Computed values

crystal & system & method & Ge-Si distance at the transition state (a bond that the reaction forms) [Å] & H-Si distance at the transition state (a bond that the reaction forms) [Å] & Ge-H distance at the transition state (a bond that the reaction breaks) [Å] \\
\hline
bare (001) face of silicon in its (2×1) phase & reaction GeH3SiH3(g) → GeH2SiH3* + H* (dissociative adsorption) at neighbouring atoms of two dimers in one row (bare Si and bare Si), cell area 2.36 nm² & r²SCAN+rVV10 & 3.10 & 1.76 & 1.72 \\